First-principles data

compound & system & theory & remark & newly formed Zn–F bond distance in the product state [Å] & newly formed O–H bond distance in the product state [Å] \\
\hline
wurtzite-phase ZnO(10$\bar{1}$0) after fluorination, at 11.9 F per nm² & etch step *ZnF + *O + HF(g) + H2O(g) → *ZnF-F + *O-H + H2O(g), where F is shared with Zn and Zn (HF splitting its H-F bond over ZnF and O, with H2O as the proton's relay), site Zn initially bonded to O (1.88 Å), O (1.93 Å), O (1.99 Å) and F (2.05 Å), 1.34 nm² cell & r2SCAN+rVV10 & the surface is metastable, as it has a lower form & 2.06 & 0.97 \\